CH3 adsorbed on the (211) face of rhodium with an existing adlayer of 1.7 acac/nm², 1.78 nm² cell, acac: acetylacetonate
functional: rev-vdW-DF2
shortest bond from adsorbate C to surface Rh: 2.11 Å
shortest bond from adsorbate H to surface Rh: 1.96 Å
longest C-H bond length within the adsorbate: 1.15 Å